Crystal & Case & Method & Remark & Ru-F separation at the saddle point (bond formed in the reaction) [Å] & Ru–F distance at the saddle point, shorter of two bonds broken by the reaction [Å] & Ru-F interatomic distance at the saddle point, longer of two bonds the reaction breaks [Å] & Lower bound on ν‡, the imaginary frequency at the saddle point [cm-1] \\
\hline
Ru(10-10) with 1.1 F per nm² on its terrace & etch step *RuO2F + *F → RuO2F2(g) (the Ru is an adatom, and takes F from the terrace), 0.92 nm² cell & r2SCAN+rVV10 & r2SCAN+rVV10's magnetism here may be an artefact & 2.72 & 2.00 & 2.61 & 149 \\